| formula | system | method | remark | result |
|---|---|---|---|---|
| OH-terminated amorphous Al2O3 (7.2 OH nm⁻²) | reaction [CHO2]* + Mo(CO)6 → [CHO2]Mo(CO)5* + CO at a full inhibitor layer of HCOOH (bound by HCOOH + OH* → CHO2* + H2O; 4.5 per nm²), less one molecule per cell,, 1.11 nm² cell, gas at 10 Pa | transition-state theory on ωB97M-V//r2SCAN+rVV10 | not checked against measurements; an unconfirmed saddle; one patch of a glass that a learned potential made; the slab has a lower form; with estimated vibrations | Ea(from adsorbed state, 250 °C) in the Arrhenius rate law 1.37 eV; log10 of the surface reaction rate constant relative to the adsorbed state, k in s⁻¹, T = 250 °C -0.9; log10 of the rate constant of the reverse reaction in s⁻¹ at 250 °C 6.4; log10 of the probability of reaction per gas-surface collision at 250 °C -11.2 |
| AlN(0001) with a mixed 3:1 NH2:NH3 termination, one group on every top Al atom | reaction N-H* + HfCp2Cl2 → N-Hf(C5H5)2Cl* + HCl (HfCp2Cl2 = dichlorobis(cyclopentadienyl)hafnium), 1.00 nm² cell, gas at 10 Pa | transition-state theory on ωB97M-V//r2SCAN+rVV10 | r2SCAN+rVV10 missed its lab check on sticking probabilities; a higher saddle may lie on the way; an upper limit; the polar slab has an unscreened field | Ea(from adsorbed state, 250 °C) in the Arrhenius rate law 1.93 eV; log10 of the surface reaction rate constant relative to the adsorbed state, k in s⁻¹, T = 250 °C -6.2; log10 of the probability of reaction per gas-surface collision at 250 °C -16.4 |